We ran Boltzmann equation in r2SCAN+rVV10, with Y's mass set to 209 on YTeBr [Pmmn, orthorhombic] (temperature: 300, mass of: Y, mass: 209.0) and found that its average lattice thermal conductivity at room temperature (BTE, r2SCAN) with the atomic mass of one element changed is 3.11 W/m·K, its largest eigenvalue of κ_lat (r2SCAN, phonon BTE, T = 300 K, one element's mass altered) is 4.80 W/m·K, its κ_lat along the lowest-conductivity axis (T = 300 K, BTE, r²SCAN, mass of one atomic species changed) is 0.86 W/m·K, its ratio of maximum to minimum directional lattice thermal conductivity at room temperature from the Boltzmann transport equation with r2SCAN and an altered atomic mass for one element is 5.59, its orientationally averaged lattice thermal conductivity κl at room temperature with monoisotopic elements and mass substitution on one species (Peierls–Boltzmann equation, r2SCAN) is 3.12 W/m·K and its mean relative phonon linewidth at room temperature (BTE, r2SCAN, one element's mass changed) is 1.80 %. We ran Boltzmann equation in r2SCAN+rVV10, with Se's mass set to 32.1 on Sc2TeSe2 [Immm, orthorhombic] (temperature: 300, mass of: Se, mass: 32.1) and found that its average lattice thermal conductivity at room temperature (BTE, r2SCAN) with the atomic mass of one element changed is 7.17 W/m·K, its largest eigenvalue of κ_lat (r2SCAN, phonon BTE, T = 300 K, one element's mass altered) is 8.33 W/m·K, its κ_lat along the lowest-conductivity axis (T = 300 K, BTE, r²SCAN, mass of one atomic species changed) is 5.41 W/m·K, its ratio of maximum to minimum directional lattice thermal conductivity at room temperature from the Boltzmann transport equation with r2SCAN and an altered atomic mass for one element is 1.54, its orientationally averaged lattice thermal conductivity κl at room temperature with monoisotopic elements and mass substitution on one species (Peierls–Boltzmann equation, r2SCAN) is 7.28 W/m·K and its mean relative phonon linewidth at room temperature (BTE, r2SCAN, one element's mass changed) is 1.96 %. When RbAlF4 [Pmmn, orthorhombic] (temperature: 300, mass of: Rb, mass: 204.4) is calculated with Boltzmann equation in r2SCAN, with Rb's mass set to 204.4, the average lattice thermal conductivity at room temperature (BTE, r2SCAN) with the atomic mass of one element changed is 2.77 W/m·K, the largest eigenvalue of κ_lat (r2SCAN, phonon BTE, T = 300 K, one element's mass altered) is 3.78 W/m·K, the κ_lat along the lowest-conductivity axis (T = 300 K, BTE, r²SCAN, mass of one atomic species changed) is 0.84 W/m·K, the ratio of maximum to minimum directional lattice thermal conductivity at room temperature from the Boltzmann transport equation with r2SCAN and an altered atomic mass for one element is 4.51, the orientationally averaged lattice thermal conductivity κl at room temperature with monoisotopic elements and mass substitution on one species (Peierls–Boltzmann equation, r2SCAN) is 2.77 W/m·K and the mean relative phonon linewidth at room temperature (BTE, r2SCAN, one element's mass changed) is 4.28 %. When Ca2GeO4 [Pnma, orthorhombic] (temperature: 300, mass of: Ca, mass: 130.0) is calculated with Boltzmann equation in r2SCAN, with Ca's mass set to 130, the average lattice thermal conductivity at room temperature (BTE, r2SCAN) with the atomic mass of one element changed is 5.39 W/m·K, the largest eigenvalue of κ_lat (r2SCAN, phonon BTE, T = 300 K, one element's mass altered) is 6.34 W/m·K, the κ_lat along the lowest-conductivity axis (T = 300 K, BTE, r²SCAN, mass of one atomic species changed) is 3.85 W/m·K, the ratio of maximum to minimum directional lattice thermal conductivity at room temperature from the Boltzmann transport equation with r2SCAN and an altered atomic mass for one element is 1.65, the orientationally averaged lattice thermal conductivity κl at room temperature with monoisotopic elements and mass substitution on one species (Peierls–Boltzmann equation, r2SCAN) is 5.50 W/m·K and the mean relative phonon linewidth at room temperature (BTE, r2SCAN, one element's mass changed) is 2.10 %. When Al2SiTe [I-42d] (temperature: 300, grain: 50, mass of: Al, mass: 69.7) is calculated with Boltzmann equation in r2SCAN, with Al's mass set to 69.7, the average lattice thermal conductivity at room temperature (BTE, r2SCAN) with the atomic mass of one element changed is 14.18 W/m·K, the largest eigenvalue of κ_lat (r2SCAN, phonon BTE, T = 300 K, one element's mass altered) is 14.49 W/m·K, the κ_lat along the lowest-conductivity axis (T = 300 K, BTE, r²SCAN, mass of one atomic species changed) is 13.57 W/m·K, the ratio of maximum to minimum directional lattice thermal conductivity at room temperature from the Boltzmann transport equation with r2SCAN and an altered atomic mass for one element is 1.07, the orientationally averaged lattice thermal conductivity κl at room temperature with monoisotopic elements and mass substitution on one species (Peierls–Boltzmann equation, r2SCAN) is 14.53 W/m·K and the mean relative phonon linewidth at room temperature (BTE, r2SCAN, one element's mass changed) is 0.59 %. We ran Boltzmann equation in r2SCAN, with Si's mass set to 74.9 on zircon (ZrSiO4) (temperature: 300, grain: 20, mass of: Si, mass: 74.9) and found that its average lattice thermal conductivity at room temperature (BTE, r2SCAN) with the atomic mass of one element changed is 20.68 W/m·K, its largest eigenvalue of κ_lat (r2SCAN, phonon BTE, T = 300 K, one element's mass altered) is 24.62 W/m·K, its κ_lat along the lowest-conductivity axis (T = 300 K, BTE, r²SCAN, mass of one atomic species changed) is 18.71 W/m·K, its ratio of maximum to minimum directional lattice thermal conductivity at room temperature from the Boltzmann transport equation with r2SCAN and an altered atomic mass for one element is 1.32, its orientationally averaged lattice thermal conductivity κl at room temperature with monoisotopic elements and mass substitution on one species (Peierls–Boltzmann equation, r2SCAN) is 21.00 W/m·K and its mean relative phonon linewidth at room temperature (BTE, r2SCAN, one element's mass changed) is 0.89 %. When ordered Mg0.5Hg0.5Te [R3m, rhombohedral] (temperature: 300, mass of: Mg, mass: 200.6) is calculated with Boltzmann equation in r2SCAN, with Mg's mass set to 200.6, the average lattice thermal conductivity at room temperature (BTE, r2SCAN) with the atomic mass of one element changed is 1.72 W/m·K, the largest eigenvalue of κ_lat (r2SCAN, phonon BTE, T = 300 K, one element's mass altered) is 1.77 W/m·K, the κ_lat along the lowest-conductivity axis (T = 300 K, BTE, r²SCAN, mass of one atomic species changed) is 1.62 W/m·K, the ratio of maximum to minimum directional lattice thermal conductivity at room temperature from the Boltzmann transport equation with r2SCAN and an altered atomic mass for one element is 1.09, the orientationally averaged lattice thermal conductivity κl at room temperature with monoisotopic elements and mass substitution on one species (Peierls–Boltzmann equation, r2SCAN) is 1.75 W/m·K and the mean relative phonon linewidth at room temperature (BTE, r2SCAN, one element's mass changed) is 4.33 %. We ran Boltzmann equation in r2SCAN, with S's mass set to 79 on ordered ZnSe0.8S0.2 [I-4, tetragonal] (temperature: 300, grain: 20, mass of: S, mass: 79.0) and found that its average lattice thermal conductivity at room temperature (BTE, r2SCAN) with the atomic mass of one element changed is 18.71 W/m·K, its largest eigenvalue of κ_lat (r2SCAN, phonon BTE, T = 300 K, one element's mass altered) is 19.15 W/m·K, its κ_lat along the lowest-conductivity axis (T = 300 K, BTE, r²SCAN, mass of one atomic species changed) is 17.81 W/m·K, its ratio of maximum to minimum directional lattice thermal conductivity at room temperature from the Boltzmann transport equation with r2SCAN and an altered atomic mass for one element is 1.08, its orientationally averaged lattice thermal conductivity κl at room temperature with monoisotopic elements and mass substitution on one species (Peierls–Boltzmann equation, r2SCAN) is 19.57 W/m·K and its mean relative phonon linewidth at room temperature (BTE, r2SCAN, one element's mass changed) is 0.88 %. We ran Boltzmann equation in r2SCAN, with Li's mass set to 1 on LiHfON [I4_1md, tetragonal] (temperature: 300, grain: 20, mass of: Li, mass: 1.0) and found that its average lattice thermal conductivity at room temperature (BTE, r2SCAN) with the atomic mass of one element changed is 19.99 W/m·K, its orientationally averaged lattice thermal conductivity κl at room temperature with monoisotopic elements and mass substitution on one species (Peierls–Boltzmann equation, r2SCAN) is 20.07 W/m·K, its mean relative phonon linewidth at room temperature (BTE, r2SCAN, one element's mass changed) is 2.88 %, its coherence fraction κC/(κP + κC) at room temperature from r2SCAN BTE calculations with one element's mass modified is 1.55 %, its Γ_4ph/Γ_total of heat-carrying phonons at room temperature (r2SCAN, BTE, mass of one element changed) is 16.4 % and its phonon MFP at 50% κL accumulation at room temperature from the r2SCAN BTE with the atomic mass of one element modified is 901.8 nm. When PbCu2CdSeS3 [Cm, monoclinic] (temperature: 300, mass of: Pb, mass: 118.7) is calculated with Boltzmann equation in r2SCAN, with Pb's mass set to 118.7 (remark: without scattering by electrons; metallic, and in good metals electrons carry most of the heat; the lattice part leaves out scattering by electrons, so may be too high), the average lattice thermal conductivity at room temperature (BTE, r2SCAN) with the atomic mass of one element changed is 4.61 W/m·K, the largest eigenvalue of κ_lat (r2SCAN, phonon BTE, T = 300 K, one element's mass altered) is 5.32 W/m·K, the κ_lat along the lowest-conductivity axis (T = 300 K, BTE, r²SCAN, mass of one atomic species changed) is 3.70 W/m·K, the ratio of maximum to minimum directional lattice thermal conductivity at room temperature from the Boltzmann transport equation with r2SCAN and an altered atomic mass for one element is 1.44, the orientationally averaged lattice thermal conductivity κl at room temperature with monoisotopic elements and mass substitution on one species (Peierls–Boltzmann equation, r2SCAN) is 4.66 W/m·K and the lattice thermal conductivity along the a axis at room temperature from the Boltzmann transport equation in r2SCAN with the atomic mass of one element changed is 5.32 W/m·K. We ran Boltzmann equation in r2SCAN, with S's mass set to 79 on Y2SiS [I4_1/amd, tetragonal] (temperature: 300, mass of: S, mass: 79.0) (remark: without scattering by electrons; metallic, and in good metals electrons carry most of the heat; the lattice part leaves out scattering by electrons, so may be too high) and found that its average lattice thermal conductivity at room temperature (BTE, r2SCAN) with the atomic mass of one element changed is 20.58 W/m·K, its largest eigenvalue of κ_lat (r2SCAN, phonon BTE, T = 300 K, one element's mass altered) is 21.24 W/m·K, its κ_lat along the lowest-conductivity axis (T = 300 K, BTE, r²SCAN, mass of one atomic species changed) is 19.26 W/m·K, its ratio of maximum to minimum directional lattice thermal conductivity at room temperature from the Boltzmann transport equation with r2SCAN and an altered atomic mass for one element is 1.10, its orientationally averaged lattice thermal conductivity κl at room temperature with monoisotopic elements and mass substitution on one species (Peierls–Boltzmann equation, r2SCAN) is 20.84 W/m·K and its lattice thermal conductivity along the a axis at room temperature from the Boltzmann transport equation in r2SCAN with the atomic mass of one element changed is 21.24 W/m·K. We ran Boltzmann equation in r2SCAN, with Mg's mass set to 107.9 on MgGeAs2 [I-42d] (temperature: 300, mass of: Mg, mass: 107.9) and found that its average lattice thermal conductivity at room temperature (BTE, r2SCAN) with the atomic mass of one element changed is 10.46 W/m·K, its largest eigenvalue of κ_lat (r2SCAN, phonon BTE, T = 300 K, one element's mass altered) is 10.64 W/m·K, its κ_lat along the lowest-conductivity axis (T = 300 K, BTE, r²SCAN, mass of one atomic species changed) is 10.37 W/m·K, its ratio of maximum to minimum directional lattice thermal conductivity at room temperature from the Boltzmann transport equation with r2SCAN and an altered atomic mass for one element is 1.03, its orientationally averaged lattice thermal conductivity κl at room temperature with monoisotopic elements and mass substitution on one species (Peierls–Boltzmann equation, r2SCAN) is 10.82 W/m·K and its mean relative phonon linewidth at room temperature (BTE, r2SCAN, one element's mass changed) is 0.81 %.